First-principles data

1. zinc-blende gallium monoarsenide, B_Ga-V_Ga pair, charge 0, spin 3/2, about Cs symmetry, nucleus: As with 1 B at 2.13 Å and 2 Ga at 2.49 to 2.50 Å, with the most spin: DD-PBE0 on HSE06 geometries (remark: the ground state is unsure) ⁷⁵As nuclear quadrupole coupling constant 51.5 MHz, integrated spin magnetization in the atom's Voronoi volume 0.499 electrons